We ran DFT (r2SCAN) on an O atom (bonded to 3 Ga; 2.97 Å from the defect) at an O vacancy (charge +2; the missing O was bonded to 3 Ga; nearest metals Ga at 2.1 Å, Ga at 2.1 Å, Ga at 2.6 Å, Ga at 2.8 Å and Zn at 2.9 Å) in Ga-Zn-O in the amorphous phase (Ga:Zn at. ratio 2:1) (remark: not checked against measurements; a learned potential made the glass; without the cell's charged background, about 0.2 eV higher per unit of positive charge; with the core hole its sign may differ) and found that its initial-state O 1s core-level shift (CLS) from the mean O binding energy in the defect-free film is 0.25 eV and its initial-state ΔBE(O 1s) vs. the same atom without the defect is 0.28 eV.
We ran ωB97M-V//ωB97X-D3(BJ) on the gas-phase dissociation ScCp2Br⁻ → ScCp2 + Br⁻ (remark: not checked against measurements) and found that its E_diss at 0 K is 1.84 eV.